Within harmonic transition-state theory on rev-vdW-DF2, the reaction NH2NH* → NH2* + NH* on Mo(110) (remark: this method missed its lab check on barriers) is found to have a log10 of the forward rate coefficient in s⁻¹ at 200 °C of 9.7, a log10 of the forward rate coefficient in s⁻¹ at 300 °C of 10.4, a log10 of the forward rate coefficient in s⁻¹ at 400 °C of 11.0 and a common logarithm of the rate constant of the back reaction in s⁻¹ per site, at 300 °C and unit coverages of -11.2.
the elementary step MoCl₅* → MoCl₄* + Cl* on Si-terminated MoSi₂(101̄1) (hexagonal phase) was studied in harmonic transition-state theory on optB88-vdW//rev-vdW-DF2 (remark: the same calculation in rev-vdW-DF2 missed its lab check on barriers; the surface itself rearranges; it probably has a faster way to split), where its log10 of the forward rate coefficient in s⁻¹ at 200 °C equals 10.5, its log10 of the forward rate coefficient in s⁻¹ at 300 °C equals 11.0, its log10 of the forward rate coefficient in s⁻¹ at 400 °C equals 11.3, its common logarithm of the rate constant of the back reaction in s⁻¹ per site, at 300 °C and unit coverages equals 5.1 and its log10 of the reaction probability per gas-surface collision at 300 °C equals 0.0.
Within harmonic transition-state theory on optB88-vdW//rev-vdW-DF2, N(CH₃)₃ transfer from adsorbed AlH(N(CH₃)₃) to the Rh(111) surface (leaving adsorbed AlH) (remark: the same calculation in rev-vdW-DF2 missed its lab check on barriers) is found to have a log10 of the forward rate coefficient in s⁻¹ at 200 °C of 2.3, a log10 of the forward rate coefficient in s⁻¹ at 300 °C of 4.3, a log10 of the forward rate coefficient in s⁻¹ at 400 °C of 5.7 and a common logarithm of the rate constant of the back reaction in s⁻¹ per site, at 300 °C and unit coverages of 6.9.
the dissociation of SiIN(C(CH₃)(NCH(CH₃)₂))(CH(CH₃)₂)* into iPr-amd* and SiI* on Ni-terminated δ-Ni₂Si(100) (b < a < c setting) (iPr-amd: N,N'-diisopropylacetamidinate) was studied in harmonic transition-state theory on r2SCAN+rVV10//rev-vdW-DF2 (remark: the same calculation in rev-vdW-DF2 missed its lab check on barriers; the surface itself rearranges; the barrier may be too low, as DFT didn't follow the whole path), where its log10 of the forward rate coefficient in s⁻¹ at 200 °C equals 3.2, its log10 of the forward rate coefficient in s⁻¹ at 300 °C equals 4.7 and its log10 of the forward rate coefficient in s⁻¹ at 400 °C equals 5.8.
the reaction Ir(cod)(Cp)* → Ir(cyclo[CCH2CH2CHCHCH2CH2CH])(Cp)* + H* on Ir(211) (cod: 1,5-cyclooctadiene) was studied in harmonic transition-state theory on rev-vdW-DF2 (remark: this method missed its lab check on barriers), where its log10 of the forward rate coefficient in s⁻¹ at 200 °C equals 9.8, its log10 of the forward rate coefficient in s⁻¹ at 300 °C equals 10.3, its log10 of the forward rate coefficient in s⁻¹ at 400 °C equals 10.6, its common logarithm of the rate constant of the back reaction in s⁻¹ per site, at 300 °C and unit coverages equals -18.1 and its log10 of the reaction probability per gas-surface collision at 300 °C equals 0.0.
cyclo[CH(SiCl₃)CHCHCHCH]* → cyclo[CH(SiCl₂)CHCHCHCH]* + Cl* on Co/Si-terminated CoSi₂(110) was studied in harmonic transition-state theory on r2SCAN+rVV10//rev-vdW-DF2 (remark: the same calculation in rev-vdW-DF2 missed its lab check on barriers), where its log10 of the forward rate coefficient in s⁻¹ at 200 °C equals 3.1, its log10 of the forward rate coefficient in s⁻¹ at 300 °C equals 4.6, its log10 of the forward rate coefficient in s⁻¹ at 400 °C equals 5.7, its common logarithm of the rate constant of the back reaction in s⁻¹ per site, at 300 °C and unit coverages equals -3.6 and its log10 of the reaction probability per gas-surface collision at 300 °C equals -0.1.
Within harmonic transition-state theory on r2SCAN+rVV10//rev-vdW-DF2, the surface reaction CH(ads) + O(ads) → OH(ads) + C(ads) on Co(0001) (remark: the same calculation in rev-vdW-DF2 missed its lab check on barriers) is found to have a log10(kf/s⁻¹) at 200 °C, per site at unit coverages of -2.8, a log10(kf/s⁻¹) at 300 °C, per site at unit coverages of 0.0, a log10(kf/s⁻¹) at 400 °C, per site at unit coverages of 2.0 and a common logarithm of the rate constant of the back reaction in s⁻¹ per site, at 300 °C and unit coverages of 4.5.
Within harmonic transition-state theory on rev-vdW-DF2, Br atom transfer from adsorbed SiBrCl to the Si-terminated TaSi₂(101̄2) surface, leaving SiCl* (remark: this method missed its lab check on barriers) is found to have a log10 of the forward rate coefficient in s⁻¹ at 200 °C of 11.4, a log10 of the forward rate coefficient in s⁻¹ at 300 °C of 11.6, a log10 of the forward rate coefficient in s⁻¹ at 400 °C of 11.8 and a common logarithm of the rate constant of the back reaction in s⁻¹ per site, at 300 °C and unit coverages of 4.5.